- monoclinic CdZnSSe [Cm, no. 8], at a pressure of 1.5 GPa: DFT (PBEsol) (remark: without LO-TO splitting) highest Γ-point phonon frequency 310 cm⁻¹
- rhombohedral Pt₄P₃N₅ [R3, no. 146]: HISS (remark: doubtful: it includes the strain energy of another functional's geometry) mixing energy relative to PtN₂ and PtP₂ in the Pa3̄ structure 42.44 meV/atom
- In2PbCl2Br2 [C2/m]: HSE06 hybrid DFT theoretical minimum direct band gap 2.586 eV
- TaTi3C2Si2 [Pmm2]: DFT (PBEsol) bulk modulus B0 164 GPa
- In2Ga2As3Sb [P3m1]: DFT-LDA formation energy -0.16 eV atom⁻¹
- La2Ir2Ni [Immm], +1.5% biaxial strain in the (001) plane: DFT-LDA DOS within ~0.2 eV of EF 0.514 states/eV per atom
- monoclinic silver metaborate [C2/c, no. 15]: GW (G0W0 from r2SCAN) theoretical minimum direct band gap 3.644 eV
- Ni3PdIn8 [Pm-3m]: MACE-MPA-0 (machine-learned potential) formation energy -0.20 eV atom⁻¹
- stannite-type copper zinc germanium selenide: SOGGA (remark: without LO-TO splitting) highest Γ-point phonon frequency 265 cm⁻¹
- Nb2MoRu [Fm-3m]: MS2 cell volume per atom 16.2 Å³/atom
- tetragonal MoW₃GeSi₇ [P4mm, no. 99]: DFT (PBEsol) theoretical band gap Eg 0.00 eV
- tetragonal RbCsGeBr₄ [I4mm, no. 107], -1% (110) biaxial strain: r2SCAN meta-GGA (remark: without LO-TO splitting) highest Γ-point phonon frequency 135 cm⁻¹
- tetragonal AgPtSc [I4mm, no. 107]: SCAN cell volume per atom 17.4 Å³/atom
- tetragonal Pt₂FeMn [I4̄m2, no. 119]: PBEsol+DMFT largest local d moment surviving at long times in the paramagnet 3.793 μB, largest instantaneous d-shell magnetic moment 3.922 μB
- MoNiGa [I4mm]: DFT (PBEsol) DOS within ~0.2 eV of EF 0.671 states/eV per atom, ⟨vF⟩ 3.684 10⁵ m/s, modulus of rigidity (Hill average) 76.21 GPa, Hill-averaged Young's modulus 203.9 GPa, elastic modulus C11 301.6 GPa, elastic modulus C12 153.2 GPa
- rhombohedral Sc₂MgSiO₆ [R3, no. 146]: r2SCAN meta-GGA mass per unit volume 3.972 g/cm³, nearest-neighbor distance averaged over all atoms 1.875 angstrom, lattice parameter a 5.091 angstrom, c-axis length 13.31 angstrom, average of the 6 shortest interatomic distances from the Si site 1.808 angstrom
- tetragonal Cu₂V₃ [I4/mmm, no. 139]: r2SCAN+D3(BJ) theoretical band gap Eg 0.00 eV
- HfMoC [P31m]: DFT (PBEsol) bulk modulus B0 244 GPa
- tetragonal CoPtNi₂ [P4/mmm, no. 123]: MACE-MPA-0 (machine-learned potential) modulus of rigidity (Hill average) 104.9 GPa, Hill-averaged Young's modulus 270.2 GPa, elastic modulus C11 307.0 GPa, elastic modulus C12 165.6 GPa, elastic modulus C13 162.5 GPa, elastic modulus C33 317.8 GPa
- Ni3Si [Pm-3m], +2% uniaxial strain along [110]: r2SCAN-L theoretical band gap Eg 0.00 eV [observed: unstrained Ni3Si (Pm-3m): band gap = 0 eV (metallic, no gap)]
- cubic AlIrOsHf [F4̄3m, no. 216]: r2SCAN meta-GGA cell volume per atom 15.3 Å³/atom
- tetragonal LaSiAl₃ [I4mm, no. 107]: HSE06 hybrid DFT cell volume per atom 20.1 Å³/atom
- orthorhombic Mo₃AlV₄ [Fmmm, no. 69]: SevenNet-0 (machine-learned potential) lowest zone-centre optic mode frequency (negative when imaginary) 30.64 cm⁻¹
- hexagonal Al₂GaLa₂Ge [P6̄m2, no. 187]: rev-vdW-DF2 DOS within ~0.2 eV of EF 0.410 states/eV per atom, modulus of rigidity (Hill average) 52.82 GPa, Hill-averaged Young's modulus 126.2 GPa, elastic modulus C11 149.4 GPa, elastic modulus C12 40.21 GPa, elastic modulus C13 38.48 GPa
- tetragonal IrRuBaGe₂ [I4̄m2, no. 119]: r2SCAN meta-GGA cell volume per atom 21.0 Å³/atom
- tetragonal WAs [P4/nmm, no. 129]: DFT (PBEsol) bulk modulus B0 204 GPa
- rhombohedral CsGeBr3 [R3m]: WC (remark: doubtful) theoretical band gap Eg 0.35 eV
- tetragonal ReRb₂CsO₄ [I4̄, no. 82]: DFT-LDA (remark: doubtful: it includes the strain energy of another functional's geometry) formation energy -1.86 eV atom⁻¹
- triclinic PbSnCd₂Ge₂P₂As₂ [P1, no. 1]: r2SCAN meta-GGA longest P–X distance (X = first-shell neighbor) 2.715 angstrom
- CaMgBi [I4/mmm]: HSE12+SOC DOS within ~0.2 eV of EF 0.157 states/eV per atom
- orthorhombic Ca₂SrO₃ [Immm, no. 71]: HSE06 hybrid DFT theoretical band gap Eg 4.17 eV
- tetragonal Fe₂CrSi [I4/mmm, no. 139]: PBEsol+DMFT largest local d moment surviving at long times in the paramagnet 1.239 μB, largest instantaneous d-shell magnetic moment 2.235 μB, quasiparticle mass enhancement 2.238